{"compound": "LiH", "space_group": "P6₃/mmc, hexagonal", "system": "temperature: 600, bands: hse06, carriers: holes, doping: 20", "method": "AMSET (r²SCAN's bands fitted to HSE06's, with spin-orbit coupling)", "peak power factor with holes at 600 K by AMSET [μW/(cm K²)]": 47.1, "peak figure of merit with holes at 600 K for an assumed lattice": 1.28}